Computed values

With HISS, we obtain for Si on N's site next to a vacancy of N in beta-Si3N4 in P63/m (on the N site with 3 Si neighbours at a mean 1.73 Å and the N site with 3 Si neighbours at a mean 1.74 Å, net spin 1 μB at charge +1 and 0 μB at charge 0, in a metastable form at charge +1) (remark: such barriers missed their lab check, and real ones can be far lower) a nonradiative hole capture barrier in the Marcus approximation, charge state 0 before capture of 0.18 eV.
With HSE06, we obtain for an Ag interstitial (Agᵢ) in monoclinic hafnium oxide (total spin moment of 1 μB in the +2 charge state and 0 μB in the +1 charge state) (remark: other motions may carry the capture; one vibration describes it poorly; such barriers missed their lab check, and real ones can be far lower) an electron capture barrier from Marcus theory (initial charge state +2) of 1.33 eV.
With HSE06, we obtain for a C-vacancy complex (C_Si–Vac_Si) in silicon (total spin moment of 1 μB in the +1 charge state and 0 μB in the 0 charge state) (remark: the spin is unsure; may be a broken-symmetry spin state; the carrier changes its orbital on the way; such barriers missed their lab check, and real ones can be far lower) an electron capture barrier from Marcus theory (initial charge state +1) of 0.74 eV, a classical hole-capture energy barrier from the crossing of the configuration-coordinate curves, initial charge 0 of 0.03 eV and a nonradiative hole capture barrier in the Marcus approximation, charge state 0 before capture of 0.00 eV.
Calculations on an Ir interstitial (Irᵢ) in 4H-silicon carbide in P6₃mc (net magnetization 1 μB (q = +2), 0 μB (q = +1), metastable geometry for q = +1) with DD-r2SCAN (remark: one charge is never the lowest (negative U); a lower electronic state was found; other motions may carry the capture; such barriers missed their lab check, and real ones can be far lower) yield an electron capture barrier from Marcus theory (initial charge state +2) of 0.36 eV.
With HSE06, we obtain for Ga on the N site (Ga_N) in gallium nitride (total spin moment of 2 μB in the 0 charge state and 1 μB in the -1 charge state) (remark: such barriers missed their lab check, and real ones can be far lower) an electron capture barrier from Marcus theory (initial charge state 0) of 0.00 eV and a nonradiative hole capture barrier in the Marcus approximation, charge state -1 before capture of 2.09 eV.
Calculations on Au on Si's site in α-quartz SiO2 in P3221 (net spin 0 μB at charge -1 and 1 μB at charge -2) with DD-r2SCAN (remark: a lower electronic state was found; one vibration describes it poorly; other motions may carry the capture; such barriers missed their lab check, and real ones can be far lower) yield an electron capture barrier from Marcus theory (initial charge state -1) of 0.03 eV.